First-principles data

At the r²SCAN level, the silicon–vacancy complex (SiGa–VO) in InGaZnO4 (indium gallium zinc oxide) in P2/m, No. 10 (Ga and Zn ordered in rows, charge +1, C1 but nearly Cs symmetry, local vibrational mode: the 3rd highest of 4) (remark: its lab check passed, but had no case like this) shows a change in harmonic wavenumber when the defect's silicon-28 atom is replaced by silicon-30 of -12.2 cm^-1.

According to rev-vdW-DF2 on r2SCAN+rVV10 geometries, the reaction Si-O + H2O → Si-OH + H-O of one molecule with one Si-O bond in BSG dielectric containing four boron atoms per 15 silicon atoms (represented by Si30B8O72) (at one 1.63 Å bond picked for a low transition state and for a low product, with the attacked Si bonded to 4 O, and the leaving O to 1 B and 1 Si at an angle of 137° to the bond) (remark: barely checked against measurements; the glass is a bond-switching model; probably about 0.2 eV too low, to judge by coupled cluster on molecules) has a ΔE‡ (relative to the separated gas molecule and glass) of 0.42 eV and an energy barrier relative to the most stable pre-reaction complex at the bond of 0.50 eV.